First-principles data

- Nb2MoGe2 in P4/mbm: AM05 atomic volume 16.0 Å³/atom
- Zr$_{4}$TiMg$_{5}$ in P4/mmm, No. 123, -1% biaxial strain in the (001) plane: DFT (PBEsol) calculated bandgap energy 0.00 eV
- KPrS$_{2}$ in R$\bar{3}$m, No. 166, +0.8% biaxial strain in the (0001) plane: r2SCAN meta-GGA spin polarization near the Fermi level 100 %, maximum site-projected spin moment 1.897 Bohr magnetons
- Hg$_{2}$MgSTe$_{2}$ in I$\bar{4}$m2, No. 119: optPBE-vdW (remark: without LO-TO splitting) highest phonon wavenumber at q = 0 (without LO–TO splitting) 262 cm⁻¹
- C4H20Al4Cl2P2O6 in P-1: LC-ωPBE calculated min. direct gap 8.187 eV
- AgAu$_{3}$O$_{4}$ in P1, No. 1: DFT-LDA (remark: doubtful: it includes the strain energy of another functional's geometry) energy relative to the P$\bar{1}$ ordering with 46% unlike pairs 0.959 meV/atom
- Ir4Sb4TeS3 in R3: LAK conduction-band effective mass 0.90 m0
- Sr$_{3}$RuO$_{6}$ in C2/m, No. 12, -1.5% uniaxial strain along [100]: r2SCAN meta-GGA atomic volume 14.6 Å³/atom
- Li$_{3}$NbO$_{4}$ in I$\bar{4}$2m, No. 121: r2SCAN meta-GGA formation energy per atom -2.58 eV/atom
- COSe in R3m, No. 160, +4.5% biaxial strain in the (10-10) plane: HSE06+BSE E$_{b}$^exc of the direct-exciton ground state 3.844 eV, energy of the first bright exciton 3.888 eV
- C$_{2}$H$_{12}$F$_{6}$N$_{6}$Ti in C2/m, No. 12, +2.4% biaxial strain in the (001) plane: evGW@r2SCAN calculated bandgap energy 9.07 eV
- Ti$_{2}$VNi$_{3}$ in R$\bar{3}$m, No. 166: RPA@r2SCAN formation energy per atom -0.26 eV/atom